Within ωB97M-V//ωB97X-D3(BJ), the gas-phase dissociation n-C3F7OCF=CF2⁻ → CF2OCFCF2 + C2F5⁻ (parent molecule: perfluoro(propyl vinyl ether)) (remark: not checked against measurements) is found to have a dissociation energy at 0 K of 2.44 eV.
An O atom (bonded to 2 Ga and 1 Zn; 2.50 Å from the defect) at an O vacancy holding two H (charge 0; as two H on metals; the missing O was bonded to 2 Ga and 1 Zn; nearest metals Ga at 1.9 Å, Ga at 2.0 Å, Zn at 2.2 Å, Ga at 3.1 Å and Ga at 3.2 Å) in non-crystalline In–Ga–Zn oxide with [In]:[Ga]:[Zn] = 1:3:2 was studied in LAK on r2SCAN geometries (remark: such values missed their lab check; a learned potential made the glass), where its quadrupole coupling C_Q of ¹⁷O equals -3.26 MHz.
Mo2N in I41/amd (r2SCAN structure) was studied in LAK + Boltzmann transport with a constant mean free path (remark: the same calculation in r2SCAN missed its lab check; the lattice has imaginary phonons at 295 K in one or more functionals), where its apparent carrier density from the size of the mean Hall coefficient at 295 K equals 4.45 ×10²² cm⁻³ and its Hall mobility at 295 K per nm of mean free path equals 1.68 cm²/(V s).
Within RPBE//rev-vdW-DF2, alpha2-trititanium aluminide is found to have a harmonic enthalpy of formation at 298 K of -0.274 eV/atom.
Within harmonic transition-state theory on RPBE//rev-vdW-DF2, the reaction SiCl3CH3* → SiCl2CH3* + Cl* on Si-terminated NiSi2(111) (remark: the reactant is unbound in this method, so this means little) is found to have a log10 of the forward rate constant in s⁻¹ (200 °C) of 0.3, a log10 of the forward rate constant in s⁻¹ (300 °C) of 2.4 and a log10 of the forward rate constant in s⁻¹ (400 °C) of 3.8.
the CH3CH* fragmentation step giving CH3* + CH* on an Al3Sc(111) slab with an Al/Sc mixed termination was studied in optB88-vdW//rev-vdW-DF2 (remark: not checked against measurements), where its reaction energy (each species adsorbed separately) equals 0.47 eV.
Within ωB97M-V/SMD//B3LYP-D4, the second transition state in the aqueous cleavage of the Ta-N bond of TaO(OH)2-NHTaO(OH)2 (a cluster model of the oxidised surface of a nitride of Ta) by F⁻ (3 further explicit waters, etchant at 1 mol/L, a path on which the metal first binds the new group; at this point: Ta-N breaks) is found to have a Ta-N Wiberg bond order (bond to the leaving group) of 0.04, an intrinsic atomic orbital charge on the central Ta of 1.94 e and an intrinsic atomic orbital charge on the leaving N of -0.93 e.
gaseous HfCl(OEt) (name: chloro(ethoxo)hafnium) was studied in B2GP-PLYP-D3(BJ)//ωB97X-D3(BJ) (remark: not checked against measurements; the spin-orbit correction may lower a closed shell slightly too much), where its vertical ionization energy equals 7.22 eV, its adiabatic ionization energy equals 6.73 eV, its vertical electron affinity equals 0.52 eV and its adiabatic electron affinity equals 0.68 eV.
one Ru atom on free-standing monolayer InSe with one Se vacancy in the upper face was studied in r2SCAN+rVV10 (remark: not checked against measurements; assumes that the spin changes freely; leaving the opening costs more), where its barrier to pass through the sheet from its deepest site equals 4.17 eV.
Within a collision-limit estimate on ωB97M-V//PBE0-D3(BJ), the gas-phase reaction Ir(Me-amd)(cod) → Ir(Me-amd) + cod (Me-amd: N,N'-dimethylacetamidinato, cod: 1,5-cyclooctadiene) (remark: not checked against measurements) is found to have a log10 of an upper bound on the high-pressure rate constant in s⁻¹ (200 °C) of -30.4, a log10 of an upper bound on the high-pressure rate constant in s⁻¹ (300 °C) of -21.4 and a log10 of an upper bound on the high-pressure rate constant in s⁻¹ (400 °C) of -15.1.
The reaction Ga-O + H2 → Ga-H + H-O of one molecule with one Ga-O bond in vitreous InGaZnO4 (at one 2.13 Å bond picked for a low transition state, with the attacked Ga bonded to 5 O, and the leaving O to 2 Zn, 1 In and 1 Ga at angles of 93°, 121° and 129° to the bond) was studied in rev-vdW-DF2 on r2SCAN+rVV10 geometries (remark: the same calculation in r2SCAN+rVV10 missed its lab check on reaction energies; a learned potential made the glass; the search is unsure in glasses with a metal; reducing the cations instead may be far more favourable), where its reaction energy (from the free gas and the empty glass, negative if favourable) equals 0.79 eV.
Within HSE, an N vacancy near the interface of SiO2 on GaN(1-100) (3.4 Å into the GaN from interface 2, at a site bonded to 4 Ga) (remark: one site in one model) is found to have a net spin moment (charge state 0) of 1 μB, a shortest distance across the vacancy, Ga-Ga (charge state 0) of 2.87 Å and a largest Hirshfeld spin of one atom, on Ga (charge state 0) of 0.20 μB.